Computed values

r2SCAN+rVV10 run on monoclinic Mg2O3Zn (C2/m, #12) finished: net spin moment = 0.00 μB/atom
DFT (r2SCAN) run on (10-1)-oriented monoclinic Ni2ThY2 surface (C2/m, #12), no spin finished: surface energy σ = 1.02 J/m^2
r2SCAN+U run on BeCr2O4 (Pnma) finished: D_calc = 4.63 g cm⁻³, energy relative to competing phases = -15 meV/atom [experiment: density 4420 kg/m³]
DFT (r2SCAN) run on AcZr2N3 (P-3m1) finished: V/N = 14.3 Å³ per atom
DFT (r2SCAN) run on TbCoSi3 (I4mm), (101) surface, no spin finished: surface energy σ = 1.54 J/m^2
HSE06+D3 run on monoclinic Na2S4Se (P21/c, #14) finished: net spin moment = 0.00 μB/atom
r2SCAN+U run on monoclinic Ca10H4O26Ti9 (Pm, #6) finished: theoretical E_g = 2.49 eV
r2SCAN+rVV10 run on orthorhombic AsCd3Te2 (Cmc21, #36) finished: net spin moment = 0.00 μB/atom